Calculated properties

V<sub>2</sub>LiO<sub>5</sub> (Pnma, No. 62) / TPSS (remark: doubtful: it includes the strain energy of another functional's geometry) / heat of formation -2.32 eV atom⁻¹